Simulation summary

Pb4SnS5 [R-3m] | SOGGA | atomic volume 24.9 Å3/atom
CaYAu2Sn2 [P-3m1] | HSE06 hybrid DFT | lowest q = 0 optical phonon frequency ν_opt (minus sign if imaginary) -70.77 cm-1
cubic RhLi7 [Fm-3m, cubic] | PBEsol+DMFT | maximum long-time d-shell magnetic moment in the paramagnetic phase 0.039 Bohr magnetons | largest instantaneous d-electron local moment 0.987 Bohr magnetons | m*/m_band 1.043
cubic MnAl [Pm-3m, cubic], +1.6% biaxial strain in the (001) plane | PBEsol+SOC | N(E) within ~0.2 eV of EF 0.974 states/eV per atom | largest atomic spin magnetic moment 1.841 Bohr magnetons | largest magnitude of the atomic orbital moment μL 0.034 Bohr magnetons [lab value: unstrained MnAl (τ, P4/mmm): ordered moment 1.94 μB (for Mn)]
V3W6Mo2 [C2/m] | DFT (PBEsol) | N(E) within ~0.4 eV of EF 0.507 states/eV per atom | shear modulus (VRH average) 126.5 GPa | Young's modulus (Voigt–Reuss–Hill average) 330.5 GPa | Poisson's ratio (Voigt–Reuss–Hill average) 0.306 | longitudinal acoustic velocity (polycrystalline average) 5.553 km/s | transverse elastic wave velocity in the polycrystal 2.935 km/s
orthorhombic TiB [Pnma, orthorhombic], -2.4% biaxial strain in the (010) plane | HSE06 hybrid DFT | N(E) within ~0.2 eV of EF 0.326 states/eV per atom | strain energy per atom 22.59 meV per atom | mean in-plane normal stress in the tension-positive convention -15.18 GPa
triclinic MgSb4O8 [P-1, triclinic] | HSE06 hybrid DFT | calculated E_gap 2.81 eV
tetragonal HfMn2Cu [P4/mmm, tetragonal] | WC | formation enthalpy 0.16 eV/atom
monoclinic La3Al15Hf5O37 [Cc, monoclinic] | HSE06 hybrid DFT (remark: doubtful: the cells may differ in a second way, such as a distortion that only some of them made, so their differences needn't come from the stated change) | calculated smallest valence-to-conduction band gap at the same k-point 5.756 eV
VTaMoIr [F-43m] | WC | N(E) within ~0.2 eV of EF 0.949 states/eV per atom | average Fermi velocity 2.995 10⁵ m/s
tetragonal Pd4Co4Si3Ge [I4mm, tetragonal], on the lattice of Pd4Pt4Si3Ge | HSE06 hybrid DFT | N(E) within ~0.4 eV of EF 0.355 states/eV per atom | degree of spin polarisation around EF -13.46 % | largest atomic spin magnetic moment 1.671 Bohr magnetons
cubic NaAg3HfTe4 [P-43m, cubic], +2.4% uniaxial strain along [001] | GLLB-SC | electron effective mass m* 0.35 m_e
tetragonal BaScSiF [P4/nmm, tetragonal] | r2SCAN meta-GGA | atomic volume 25.2 Å3/atom
monoclinic AuAsTe [C2/c, monoclinic] | HSE06 hybrid DFT | ρ_calc 8.249 g/cm³ | average nearest-neighbor distance ⟨dNN⟩ 2.559 Å | a-axis lattice constant 11.42 Å | lattice parameter b 4.741 Å | unit-cell parameter c 12.17 Å | β (conventional cell) 102.5 degrees
CrCo6Sn [P4/mmm] | DFT-LDA (remark: doubtful: it includes the strain energy of another functional's geometry) | formation enthalpy 0.01 eV/atom
Zr2Ti2Mo3N7 [R3m] | optPBE-vdW | N(E) within ~0.4 eV of EF 0.518 states/eV per atom
hexagonal YInCO [P63mc, hexagonal] | revTPSS | calculated smallest valence-to-conduction band gap at the same k-point 1.009 eV
HfZr3Mo2Si4 [Amm2], -1% biaxial strain in the (001) plane | r2SCAN+SOC | N(E) within ~0.2 eV of EF 0.314 states/eV per atom
triclinic CoMn2TaO6 [P1, triclinic] | r2SCAN meta-GGA | net magnetic moment μ 0.20 μB per atom
tetragonal Sc2ZrIn [P4/mmm, tetragonal] | r2SCAN meta-GGA | calculated E_gap 0.00 eV
WCo4Pt [F-43m] | DFT-LDA | net magnetic moment μ 0.37 μB per atom
monoclinic HfAu4Cd [C2/m, monoclinic] | DFT (PBEsol) | atomic volume 18.0 Å3/atom
CoAlSn [Pnma] | PET-OMat-S (machine-learned potential) | atomic volume 16.9 Å3/atom
triclinic Fe4Co4SiGe3 [P-1, triclinic] | DFT (PBEsol) | atomic volume 11.2 Å3/atom
tetragonal In3BiTe2 [I4/mmm, tetragonal] | HSE06 hybrid DFT (remark: doubtful: it includes the strain energy of another functional's geometry) | formation enthalpy -0.23 eV/atom
AlB2-type TiB2 [P6/mmm], +2.25% shear strain between [1-100] and [11-20] | r2SCAN meta-GGA | average nearest-neighbor distance ⟨dNN⟩ 1.943 Å | minimum first-shell coordination distance d_min of Ti 2.362 Å | distance from titanium to the furthest atom in its first coordination sphere 2.389 Å
orthorhombic Zr2CoPd3Ge3 [Amm2, orthorhombic] | r2SCAN meta-GGA (remark: doubtful: it includes the strain energy of another functional's geometry) | formation enthalpy -0.58 eV/atom
orthorhombic MnFe2Al3 [Cmmm, orthorhombic] | DFT-LDA | calculated E_gap 0.00 eV
r-BN [R3m, rhombohedral], +1.5% shear strain between [1-100] and [11-20] | GFN1-xTB (tight binding) | strain energy per atom 1.947 meV per atom | shearing stress 4.497 GPa
Ti5ZnGe2 [I4/mmm] | r2SCAN meta-GGA | N(E) within ~0.2 eV of EF 0.910 states/eV per atom
tetragonal Nb3MoRu2 [P4/mmm, tetragonal], +1.5% uniaxial strain along [001] | r2SCAN meta-GGA | ⟨ε⊥⟩ -0.439 %
Sc6TeSe4 [C2/m], on the lattice of Sc6TeS4 | r2SCAN+rVV10 | N(E) within ~0.4 eV of EF 0.549 states/eV per atom